DFT results

| crystal | space group | system | lab value | functional | remark | result |
|---|---|---|---|---|---|---|
| orthorhombic tantalum pentoxide (Ta$_{2}$O$_{5}$) | Pmm2 | +3% strain applied along the [010] axis | - | PET-MAD-S 1.6 (machine-learned potential) | doubtful | E$_{strained}$ − E$_{unstrained}$ 6.569 meV per atom; tension-positive uniaxial stress 5.315 GPa |
| rock salt rubidium bromide | Fm$\bar{3}$m | 4 GPa | RbBr (Fm-3m) at ambient pressure: band gap 7.7 eV (single crystal) | GW (G0W0@PBE) | - | calculated smallest valence-to-conduction band gap at the same k-point 7.098 eV |